Calculated properties

Al2 C2 Mo1 W3 in P3m1, lattice fixed to that of Nb₃MoAl₂C₂ | HSE06 | theoretical band gap 0.00 eV
Cd1 Cl6 Cs1 Y1 in P312 | PBE0-1/3 | theoretical band gap 7.08 eV
B1 C1 Ta2 in P6̄m2 | r2SCAN+D3(BJ) | theoretical band gap 0.00 eV
ordered CaS₀.₂Se₀.₈ in Immm | HSE06 | theoretical band gap 3.07 eV